PBEsol run on ordered ZrSb0.5P0.5 (space group P63/mmc, no. 194) finished: E_f = -1.2 eV atom⁻¹
HSE06 run on TaNb2W4Mo (space group R-3m, no. 166) finished: E_f = -0.1 eV atom⁻¹
RPA@r²SCAN run on PdInSn (space group R3m, no. 160) finished: E_f = -0.2 eV atom⁻¹
MACE-MPA-0 (machine-learned potential) run on MnPd2 (space group Pnma, no. 62) finished: E_f = -0.3 eV atom⁻¹
SCAN run on TaMo2N3 (space group R32, no. 155) finished: E_f = -0.7 eV atom⁻¹
vdW-DF2 run on CoAg7 (space group I4/mmm, no. 139) (remark: doubtful: it includes the strain energy of another functional's geometry) finished: E_f = 0.3 eV atom⁻¹
PBEsol run on Ti3HfCN3 (space group P4/mmm, no. 123) finished: E_f = -1.7 eV atom⁻¹
PBEsol run on BaCaAl2O5 (space group Cm) finished: E_f = -3.0 eV atom⁻¹
PBEsol run on BaSnTi2O6 (space group Cm) (remark: doubtful: it relaxed to a cell whose proportions differ from the given one's by over 8%) finished: E_f = -2.8 eV atom⁻¹
TM run on Zn3Hg5S8 (space group Pm) (remark: doubtful: it includes the strain energy of another functional's geometry) finished: E_f = -0.3 eV atom⁻¹
LDA run on Ge4Sn2S3Se3 (space group Cm) (remark: doubtful: it includes the strain energy of another functional's geometry) finished: E_f = -0.3 eV atom⁻¹
PBEsol run on Ag4Sn (space group R-3m, no. 166) finished: E_f = 0.1 eV atom⁻¹
PBEsol run on SrPdP6 (space group C2/m) finished: E_f = -0.4 eV atom⁻¹
WC run on CuAu-ordered CuGaS2 finished: E_f = -0.7 eV atom⁻¹
PBEsol run on Ti3CrB4 (space group R-3m, no. 166) finished: E_f = -0.3 eV atom⁻¹
r²SCAN+rVV10 run on alpha-Zn2V2O7 finished: E_f = -2.3 eV atom⁻¹
LDA run on GaAl2Te3 (space group C2/m, no. 12) (remark: doubtful: it includes the strain energy of another functional's geometry) finished: E_f = -0.3 eV atom⁻¹
LDA run on BaSiO3 (space group R-3m) finished: E_f = -3.2 eV atom⁻¹; vs measured: BaSiO3 (P212121): formation enthalpy -1623.6 kJ/mol (298 K)
LDA run on Mg2PbZnTe4 (space group Pm, no. 6) finished: E_f = -0.5 eV atom⁻¹
r2SCAN run on Ba2TeSe2 (space group I4/mmm, no. 139) finished: E_f = -1.9 eV atom⁻¹
r2SCAN run on CdIn2SnAs3P (space group Cc, no. 9) finished: E_f = -0.3 eV atom⁻¹
RPA@r²SCAN run on Ge2Si (space group I4/mcm) finished: E_f = 0.6 eV atom⁻¹
PBEsol run on Ni13CoIr2 (space group P4/mmm, no. 123) finished: E_f = 0.1 eV atom⁻¹
HSE06 run on In3GaNAs3 (space group R3m, no. 160) (remark: doubtful: it includes the strain energy of another functional's geometry) finished: E_f = 0.0 eV atom⁻¹
SCAN+rVV10 run on ordered Zr0.75Ti0.25Te2 (space group C2/m, no. 12) (remark: doubtful: it includes the strain energy of another functional's geometry) finished: E_f = -0.9 eV atom⁻¹
AM05 run on V3Mo3Ge2 (space group Pmm2, no. 25) (remark: doubtful: it includes the strain energy of another functional's geometry) finished: E_f = -0.4 eV atom⁻¹
PBEsol run on Ba2SrMgTe4 (space group P2/m, no. 10) finished: E_f = -1.5 eV atom⁻¹
r2SCAN run on CuMoF6 (space group R-3, no. 148) finished: E_f = -2.4 eV atom⁻¹
BLYP+D3 run on NaAg2PCl6 (space group R3) (remark: doubtful: it includes the strain energy of another functional's geometry) finished: E_f = -1.0 eV atom⁻¹
TM run on Hf2VRu (space group P4/mmm) (remark: not the ground state) finished: E_f = -0.3 eV atom⁻¹
PBEsol run on ZnHgSSe (space group P3m1, no. 156) finished: E_f = -0.4 eV atom⁻¹
SCAN run on Sn2Si2CGe3 (space group Cmm2, no. 35) (remark: doubtful: it includes the strain energy of another functional's geometry) finished: E_f = 0.3 eV atom⁻¹